Q: What does HSE06-D3(BJ)//r²SCAN+rVV10 give for the reaction O-Si(OEt)3* + H2O + H2O → O-Si(OH)(OEt)2* + EtOH + H2O (co-reactant's ligand exchange; following O-H* + Si(OEt)4 → O-Si(OEt)3* + EtOH; the grafted Si is bonded to one O of the surface) on α-cristobalite SiO2(101) with 4.9 single silanols per nm² (1.63 nm² cell) (remark: r2SCAN+rVV10 missed its lab check on barriers; a lower path may exist)?
A: The ΔE‡ (from the adsorbed state) is 1.62 eV, the transition-state energy relative to the separated reactants is 0.43 eV, the E$_{a}$,rev (from adsorbed products) is 0.78 eV and the overall energy barrier including desorption (largest rise from any state to a later one) is 1.62 eV.

Task: estimate the rev-vdW-DF2//r²SCAN+rVV10 result for the etch step (*Ge)3GeH + I(g) → (*Ge)3Ge• + HI(g) (I• taking H) on Ge(111), with one H on each top Ge atom (1.25 nm² cell) (remark: r2SCAN+rVV10 missed its lab check on barriers; a barrierless path may exist; a lower path may exist; no saddle was found; semilocal DFT tends to lower or remove radicals' barriers).
Answer: barrier height ΔE‡ above the adsorbed pre-reaction complex 0.42 eV